First-principles data

Compound	Space group	System	Method	Remark	Result
orthorhombic GaIr2Ni5	Fmmm, orthorhombic	-	GGA-PBEsol	-	Debye temperature from elastic constants 397.5 K
tetragonal BiCY3	P4/mbm, tetragonal	-	SG4	doubtful: it includes the strain energy of another functional's geometry	formation enthalpy -0.63 eV atom⁻¹
BaPdPb3	Fmm2	-	GGA-PBEsol	-	atomic volume 29.1 A^3/atom
monoclinic BiFO2Pb	P21/m, monoclinic	indium at the lead position (InPb), sublattice concentration 1/6	r2SCAN meta-GGA	doubtful: it includes the strain energy of another functional's geometry	energy of substitution 0.53 eV
ilmenite CdO3Sn	-	silver at the tin position (AgSn), Ag doping level: 12.5%	MVS	-	total spin moment ms of the cell 0.999 Bohr magnetons; largest atomic spin magnetic moment 0.349 Bohr magnetons
CaPd4Bi2	P42/mnm	(100) surface, 8.0 Å film	HSE06 hybrid DFT	-	work function φ 3.61 eV
Ag2ZnSiO4	I-4	(100) surface, 7.4 Å film	HSE06 hybrid DFT	-	ionization potential (IP) 7.32 eV
(010) monoclinic Cd5S2Se2Te surface	Cm, monoclinic	slab thickness = 4.3 Å	HSE06 hybrid DFT	-	ionization potential (IP) 6.31 eV